Computed values

When N2 adsorbed on α-cristobalite SiO2(101) with 4.9 Si-CH3 per nm² (coverage 0.61 per nm², intact) is calculated with ωB97M-V//r²SCAN+rVV10 (remark: not checked against measurements), the adsorption energy (negative if bound) is -0.12 eV.